## product complex of the gas-phase protolysis CoCp(CO)2 + HI → CoI(CO)2 + CpH, singlet
PW6B95-D3(BJ)//ωB97X-D3(BJ) results
remark: not checked against measurements
enthalpy change from the free reactants at 298 K: -19.9 kJ mol⁻¹

## entrance-channel complex of the gas-phase GeCl2 + SiH3 → GeCl + SiH3Cl abstraction, doublet
ωB97M-V//ωB97X-D3(BJ) results
remark: not checked against measurements
enthalpy change from the free reactants at 298 K: -112.7 kJ mol⁻¹

## the reactant complex of the gas-phase ligand exchange WF6 + AlI3 → WF5I + AlFI2, singlet
ωB97M-V//ωB97X-D3(BJ) results
remark: not checked against measurements
enthalpy change from the free reactants at 298 K: -28.6 kJ mol⁻¹

## an intermediate of the gas-phase protolysis IrF6 + HCl → IrClF5 + HF, quartet, whose only reacting bonds are the old Ir-F and the new H-F
ωB97M-V//ωB97X-D3(BJ) results
remark: not checked against measurements; strong spin-orbit coupling is left out
enthalpy change from the free reactants at 298 K: 35.9 kJ mol⁻¹